First-principles data

gaseous Ir(acac)(cod), name: (acetylacetonato)(1,5-cyclooctadiene)iridium by binary-encounter-Bethe (BEB) theory on G0W0 levels//ωB97X-D3(BJ) (remark: not checked against measurements) -> total electron-impact ionization cross section at 8 eV 0.298 Å², total electron-impact ionization cross section at 10 eV 1.95 Å², total electron-impact ionization cross section at 12 eV 4.41 Å², total electron-impact ionization cross section at 15 eV 9.60 Å², total electron-impact ionization cross section at 20 eV 19.6 Å², total electron-impact ionization cross section at 30 eV 33.8 Å²
gaseous Fe(CO)3(NCMe), name: (acetonitrile)tricarbonyliron by binary-encounter-Bethe (BEB) theory on Hartree-Fock orbitals with an ωB97M-V threshold (remark: not checked against measurements) -> total electron-impact ionization cross section at 8 eV 0.246 Å², total electron-impact ionization cross section at 10 eV 0.619 Å², total electron-impact ionization cross section at 12 eV 1.09 Å², total electron-impact ionization cross section at 15 eV 1.84 Å²
gaseous Ge(SiH3)3, name: tris(silyl)germanium by binary-encounter-Bethe (BEB) theory on G0W0 levels//ωB97X-D3(BJ) (remark: not checked against measurements) -> total electron-impact ionization cross section at 8 eV 0.0349 Å², total electron-impact ionization cross section at 10 eV 0.452 Å², total electron-impact ionization cross section at 12 eV 1.58 Å², total electron-impact ionization cross section at 15 eV 4.55 Å², total electron-impact ionization cross section at 20 eV 9.52 Å², total electron-impact ionization cross section at 30 eV 15.5 Å²
gaseous Co(CO)(NO)(thf), name: carbonyl(nitrosyl)(tetrahydrofuran)cobalt by binary-encounter-Bethe (BEB) theory on Hartree-Fock orbitals with an ωB97M-V threshold (remark: not checked against measurements; its ionization threshold is unsure; Hartree-Fock's electronic state differs from DFT's, so it's rougher; spin-contaminated) -> total electron-impact ionization cross section at 8 eV 0.194 Å², total electron-impact ionization cross section at 10 eV 0.529 Å², total electron-impact ionization cross section at 12 eV 0.986 Å², total electron-impact ionization cross section at 15 eV 1.93 Å², total electron-impact ionization cross section at 20 eV 4.90 Å², total electron-impact ionization cross section at 30 eV 10.6 Å²
gaseous GaMe(NHMe), name: methyl(methylamido)gallium by binary-encounter-Bethe (BEB) theory on G0W0 levels//ωB97X-D3(BJ) (remark: not checked against measurements) -> total electron-impact ionization cross section at 8 eV 0.0765 Å², total electron-impact ionization cross section at 10 eV 0.546 Å², total electron-impact ionization cross section at 12 eV 1.22 Å², total electron-impact ionization cross section at 15 eV 2.48 Å², total electron-impact ionization cross section at 20 eV 5.23 Å², total electron-impact ionization cross section at 30 eV 8.98 Å²
gaseous MoO(Me-amd)2, name: bis(N,N'-dimethylacetamidinato)oxomolybdenum by binary-encounter-Bethe (BEB) theory on G0W0 levels//ωB97X-D3(BJ) (remark: not checked against measurements) -> total electron-impact ionization cross section at 8 eV 0.774 Å², total electron-impact ionization cross section at 10 eV 2.02 Å², total electron-impact ionization cross section at 12 eV 3.84 Å², total electron-impact ionization cross section at 15 eV 7.74 Å², total electron-impact ionization cross section at 20 eV 16.1 Å², total electron-impact ionization cross section at 30 eV 28.1 Å²
gaseous TiCl(NMe2), name: chloro(dimethylamido)titanium by binary-encounter-Bethe (BEB) theory on G0W0 levels//ωB97X-D3(BJ) (remark: not checked against measurements) -> total electron-impact ionization cross section at 8 eV 0.116 Å², total electron-impact ionization cross section at 10 eV 0.588 Å², total electron-impact ionization cross section at 12 eV 1.48 Å², total electron-impact ionization cross section at 15 eV 3.56 Å², total electron-impact ionization cross section at 20 eV 7.16 Å², total electron-impact ionization cross section at 30 eV 12.1 Å²
gaseous TaI2, name: tantalum diiodide by binary-encounter-Bethe (BEB) theory on G0W0 levels//ωB97X-D3(BJ) (remark: not checked against measurements; a ground state's spin is unsure) -> total electron-impact ionization cross section at 8 eV 0.0492 Å², total electron-impact ionization cross section at 10 eV 0.629 Å², total electron-impact ionization cross section at 12 eV 2.68 Å², total electron-impact ionization cross section at 15 eV 6.25 Å², total electron-impact ionization cross section at 20 eV 10.5 Å², total electron-impact ionization cross section at 30 eV 15.0 Å²